Compound & Space group & System & Theory & Result & lab value \\
\hline
Cu$_{5}$AgP$_{2}$ & R3m & - & r2SCAN+rVV10 & crystal density 7.03 g cm⁻³; signed distance to the hull of all other phases (positive above) 164 meV/atom; cohesive energy (E$_{coh}$) 3.79 eV atom⁻¹; D(E$_{F}$) 0.43 per eV per atom & - \\
CoNi$_{4}$Cu & Pmmm & - & DFT (r2SCAN) & crystal density 9.27 g cm⁻³; signed distance to the hull of all other phases (positive above) 47 meV/atom; cohesive energy (E$_{coh}$) 4.50 eV atom⁻¹; D(E$_{F}$) 1.22 per eV per atom & - \\
MnRu$_{2}$Se$_{5}$ & Cmc2$_{1}$ & - & r2SCAN+rVV10 & crystal density 7.23 g cm⁻³; signed distance to the hull of all other phases (positive above) 56 meV/atom; cohesive energy (E$_{coh}$) 4.38 eV atom⁻¹ & - \\
SrTaSO$_{7}$ & P$\bar{1}$ & - & DFT (r2SCAN) & crystal density 5.16 g cm⁻³; signed distance to the hull of all other phases (positive above) 57 meV/atom; cohesive energy (E$_{coh}$) 5.74 eV atom⁻¹ & - \\
Na$_{4}$Al$_{4}$Si$_{19}$ & R3c & spin polarisation off & LAK & crystal density 2.12 g cm⁻³ & - \\
V$_{9}$Cr$_{3}$Ni$_{4}$ & P$\bar{4}$2m & - & DFT-PBEsol & crystal density 7.37 g cm⁻³; signed distance to the hull of all other phases (positive above) 55 meV/atom; D(E$_{F}$) 1.48 per eV per atom & - \\
RuRhInSb$_{4}$ & P2$_{1}$/c & - & DFT (r2SCAN) & crystal density 8.08 g cm⁻³; signed distance to the hull of all other phases (positive above) 54 meV/atom; cohesive energy (E$_{coh}$) 3.79 eV atom⁻¹ & - \\
AlMoO3(PO4) & R-3m & - & r2SCAN+rVV10 & crystal density 3.57 g cm⁻³; signed distance to the hull of all other phases (positive above) 193 meV/atom; cohesive energy (E$_{coh}$) 5.70 eV atom⁻¹ & - \\
Ag3ScZrTe5 & P21/m & - & DFT (r2SCAN) & crystal density 6.77 g cm⁻³; signed distance to the hull of all other phases (positive above) 31 meV/atom; cohesive energy (E$_{coh}$) 3.66 eV atom⁻¹ & - \\
Ca$_{3}$Hf$_{2}$Ge & Fd$\bar{3}$m & - & DFT (r2SCAN) & crystal density 5.30 g cm⁻³; signed distance to the hull of all other phases (positive above) 379 meV/atom; cohesive energy (E$_{coh}$) 3.79 eV atom⁻¹; D(E$_{F}$) 0.53 per eV per atom & - \\
NbPdS$_{3}$ & C2/m & - & r2SCAN+rVV10 & crystal density 4.92 g cm⁻³; signed distance to the hull of all other phases (positive above) 72 meV/atom; cohesive energy (E$_{coh}$) 4.95 eV atom⁻¹; D(E$_{F}$) 0.38 per eV per atom & - \\
cubic PbZrO3 & Pm-3m & - & DFT (r2SCAN) & crystal density 7.99 g cm⁻³; signed distance to the hull of all other phases (positive above) 92 meV/atom; cohesive energy (E$_{coh}$) 6.06 eV atom⁻¹ & density 7.9826 g/cm³ (cubic perovskite, 520 K, X-ray density from lattice constant) \\
Y$_{8}$Si & Cmcm & - & DFT (r2SCAN) & crystal density 4.33 g cm⁻³; signed distance to the hull of all other phases (positive above) 65 meV/atom; cohesive energy (E$_{coh}$) 4.35 eV atom⁻¹; D(E$_{F}$) 0.87 per eV per atom & - \\
BaLa$_{5}$Ir$_{3}$ & P2$_{1}$/m & - & DFT (r2SCAN) & crystal density 7.74 g cm⁻³; signed distance to the hull of all other phases (positive above) 91 meV/atom; cohesive energy (E$_{coh}$) 5.34 eV atom⁻¹; D(E$_{F}$) 0.75 per eV per atom & - \\
TiSn$_{2}$O$_{4}$ & P4$_{2}$/mbc & - & r2SCAN+rVV10 & crystal density 5.47 g cm⁻³; cohesive energy (E$_{coh}$) 5.58 eV atom⁻¹ & - \\
Ca2CuIn & Amm2 & - & DFT (r2SCAN) & crystal density 4.08 g cm⁻³; signed distance to the hull of all other phases (positive above) 52 meV/atom; cohesive energy (E$_{coh}$) 2.94 eV atom⁻¹; D(E$_{F}$) 0.58 per eV per atom & - \\